formula  system  method  remark  transition level above valence band of bixbyite In2O3 (+3/+2) [eV]
W on In's site near the interface of amorphous Al2O3 on bixbyite In2O3(001)  6.6 Å into the bixbyite In2O3 from interface 1  TASK  one site in one model; the same calculation in HSE06 missed its lab check  2.12